With r2SCAN+D3(BJ), we obtain for a neutral selenium monovacancy (site 1 of 4) in Sn3HfS4Se4 in P3m1 (cell size N_atoms = 36) a computed widest gap near the Fermi level of 0.528 eV and a computed gap between filled and empty levels of 0.528 eV.
With BLYP, we obtain for a (100)-oriented Ni2LaSbN surface in Cmcm (d_slab = 5.6 Å) a density of states within about 0.2 eV of the Fermi level of 1.107 states/eV per atom.
Calculations on a chromium substitutional on molybdenum in MoTi2Si2 in P4/mbm (sublattice concentration 1/6) with HSE yield a density of states within about 0.4 eV of the Fermi level of 0.324 states/eV per atom.
With DFT-LDA, we obtain for a (10-10)-oriented Rh2RuZr3 surface in P-3m1 (d_slab = 4.0 Å) a work function of 3.82 eV.
Calculations on NbTaTl2O2Br8 in P1 with DFT-LDA (remark: doubtful: it includes the strain energy of another functional's geometry) yield an energy of mixing from TlNbOBr4 and TlTaOBr4 in the C2 structure of 1.068 meV/atom.
Calculations on a (010)-oriented MoTaN surface in Cm (d_slab = 5.9 Å) with GGA-PBEsol yield a computed band gap of 0.00 eV.
With GGA-PBEsol, we obtain for Ni2Co2Pt3FePd2 in I4mm a density of states within about 0.4 eV of the Fermi level of 1.288 states/eV per atom, a spin polarisation near the Fermi level of -35.40 %, a largest spin moment on one atom of 2.905 μB and an energy of mixing from PdFe2CoNi and PdPt2CoNi in the P4mm structure of -5.979 meV/atom.
With PBEsol+DMFT, we obtain for Ag substituting for Ru in Ru2Al3 in I4/mmm (1 in 10) a largest lasting moment of a d shell in the paramagnet of 0.024 μB and a largest instantaneous moment of a d shell of 1.371 μB.
With GAM, we obtain for a (110)-oriented Zn3Cu2Nb surface in P4/mmm (d_slab = 4.0 Å) a work function of 4.12 eV.
With PBEsol+DMFT, we obtain for GaCo2Fe in P4/mmm a largest lasting moment of a d shell in the paramagnet of 2.501 μB and a largest instantaneous moment of a d shell of 2.723 μB.
Calculations on a (110)-oriented SnTiS2Se2 surface in Imm2 (d_slab = 15.3 Å) with optB88-vdW yield a computed band gap of 0.29 eV.
Calculations on a (100) film of CsRbCaCl4 (about 8 Å thick, with Cd for the outermost Ca) with GGA-PBEsol yield an ionization potential of 5.99 eV.
With DFT-LDA, we obtain for a (100)-oriented Pt3Fe2 surface in Fdd2 (d_slab = 6.9 Å) a work function of 5.53 eV.
Calculations on CoTi3Si2 in Pnnm with SevenNet-l3i5 (machine-learned potential) yield a bulk modulus of 180 GPa.
Calculations on GaFeGe in Fddd with mBEEF yield a density of states within about 0.4 eV of the Fermi level of 0.423 states/eV per atom, a spin polarisation near the Fermi level of -15.68 % and a largest spin moment on one atom of 1.588 μB.
Calculations on a potassium substitutional on calcium in TaCaBa2O6 in C2/m (sublattice concentration 1/4) with r2SCAN+SOC yield a density of states within about 0.4 eV of the Fermi level of 0.954 states/eV per atom.
Calculations on the (11-20) surface of InAuSb2 in P3m1 (8.6 Å film) with PBEsol+D3(BJ) yield a density of states within about 0.2 eV of the Fermi level of 0.101 states/eV per atom.
With HLE17, we obtain for a (001)-oriented IrRu surface in Pmma (d_slab = 4.7 Å) a work function of 6.07 eV.
With PET-OMAD-S (machine-learned potential), we obtain for a neutral Ru vacancy (site 3 of 4) in Ru4IrNiAl6 in P4mm (48-atom cell, from the pure elements) a formation energy of 1.27 eV.
Calculations on Sb4Te3 in R-3m with GGA-PBEsol yield a formation energy of -0.08 eV per atom.
With HSE, we obtain for Ca3NSb in P63/mmc a computed widest gap near the Fermi level of 1.225 eV and a computed gap between filled and empty levels of 1.225 eV.
Calculations on MnRbO2 in P-1 with HSE (remark: not the ground state) yield a computed widest gap near the Fermi level of 2.980 eV, a computed gap between filled and empty levels of 2.980 eV and a largest spin moment on one atom of 3.424 μB.
Calculations on a tantalum substitutional on yttrium (13-fold site) in AuIr3Y4 in P4/mmm (Ta doping level: 25%) with MS2 yield a density of states within about 0.4 eV of the Fermi level of 0.615 states/eV per atom.
Calculations on a (001)-oriented Cu5Ag2 surface in I4/mmm (d_slab = 11.9 Å) with r²SCAN yield a mean distance to the nearest neighbour of 2.530 Å, a distance between the film's outermost nuclei of 9.608 Å and a shortest distance between two atoms of 2.464 Å.
With vdW-DF2, we obtain for WSnS3Te in Imm2 (remark: doubtful: it includes the strain energy of another functional's geometry) a formation energy of -0.43 eV per atom.
With r²SCAN, we obtain for a zirconium substitutional on tantalum (site 3 of 3) in W3Ta5 in P4/mmm (sublattice concentration 1/20) a substitution energy of 0.80 eV.
Calculations on Ca2NH in R-3m with DFT-LDA yield a computed widest gap near the Fermi level of 1.947 eV and a computed gap between filled and empty levels of 1.947 eV.
With r²SCAN, we obtain for Hg3BeTe2S2 in Cmm2 a formation energy of -0.31 eV per atom.
With optB88-vdW, we obtain for Mo2Ti3C5 in C2/m a density of states within about 0.4 eV of the Fermi level of 0.393 states/eV per atom.
Calculations on Ni6FeMn in P4/mmm with EV93 yield a density of states within about 0.4 eV of the Fermi level of 0.703 states/eV per atom, a spin polarisation near the Fermi level of -32.43 % and a largest spin moment on one atom of 3.365 μB.
Calculations on a nanosheet of Sn3Zr2S3Se7 in Cm (N = 2 layers) with HSE06+D3(BJ) yield a computed smallest direct gap of 1.201 eV.
With GGA-PBEsol, we obtain for an oxygen substitutional on chlorine in RuRbCl6 in R-3m (sublattice concentration 1/24) a computed widest gap near the Fermi level of 0.296 eV and a computed gap between filled and empty levels of 0.296 eV.